DFT results

Te$_{2}$P$_{2}$Se [R$\bar{3}$m] by r²SCAN+D3(BJ) => formation enthalpy 0.1 eV per atom
Pb$_{2}$Cd$_{2}$S$_{3}$Te [Cm] by r2SCAN meta-GGA => formation enthalpy -0.6 eV per atom
Pt$_{10}$GaSn [P$\bar{1}$] by SCAN+rVV10 (remark: doubtful: it includes the strain energy of another functional's geometry) => formation enthalpy -0.2 eV per atom
RbNiSbF$_{6}$ [P3] by HSE06 hybrid DFT => formation enthalpy -2.5 eV per atom
NaInSe$_{2}$ [C2] by DFT (PBEsol) => formation enthalpy -0.8 eV per atom
Y$_{2}$FeZnC [P4/mmm] by DFT (PBEsol) => formation enthalpy -0.4 eV per atom
Ba$_{2}$Se$_{3}$ [Cmc2$_{1}$] by DFT (PBEsol) => formation enthalpy -1.6 eV per atom
Zr$_{2}$AuB$_{2}$ [Cmmm] by r²SCAN+SOC => formation enthalpy -0.8 eV per atom
SrCa3TeS3 [Amm2] by vdW-DF-cx => formation enthalpy -2.1 eV per atom
Sr$_{2}$SiGeO$_{6}$ [Fm$\bar{3}$m] by r2SCAN meta-GGA => formation enthalpy -2.7 eV per atom
AgAuSn [I4mm] by HSE06 hybrid DFT (remark: doubtful: it includes the strain energy of another functional's geometry) => formation enthalpy 0.0 eV per atom
Y$_{5}$Mg [P$\bar{6}$m2] by HSE06 hybrid DFT => formation enthalpy 0.0 eV per atom
La$_{3}$Y$_{2}$Ta$_{2}$O$_{12}$ [Cm] by HSE06 hybrid DFT => formation enthalpy -3.4 eV per atom
MgCdSe$_{2}$ [Pmn2$_{1}$] by LAK (remark: doubtful: it includes the strain energy of another functional's geometry) => formation enthalpy -1.0 eV per atom
Ti$_{4}$Ni$_{4}$In$_{2}$BiSb [I$\bar{4}$] by PET-OMat-S+D3(BJ) (machine-learned potential) => formation enthalpy -0.4 eV per atom
ScInAl$_{2}$N$_{4}$ [I$\bar{4}$] by MS1 => formation enthalpy -1.1 eV per atom
SnGeSi$_{8}$C$_{2}$ [Cm] by DFT (PBEsol) => formation enthalpy 0.4 eV per atom
Cs$_{3}$LuBrCl$_{5}$ [P1] by PET-MAD-S 1.6 (machine-learned potential) => formation enthalpy -2.4 eV per atom
Sc$_{2}$ZrS$_{4}$ [Cmmm] by DFT (PBEsol) => formation enthalpy -1.9 eV per atom
RbKH$_{2}$Cl$_{4}$ [I422] by PBEsol+D3(BJ) (remark: doubtful: it includes the strain energy of another functional's geometry) => formation enthalpy -1.4 eV per atom
MoPt3 [I4/mmm] by r²SCAN+rVV10 => formation enthalpy -0.3 eV per atom
AuAt [F$\bar{4}$3m] by PET-MAD-S 1.6 (machine-learned potential) => formation enthalpy 0.1 eV per atom
LuSbS$_{4}$ [C2/c] by HSE06 hybrid DFT => formation enthalpy -0.9 eV per atom
MgCdZn2Te4 [P3m1] by r2SCAN meta-GGA => formation enthalpy -0.7 eV per atom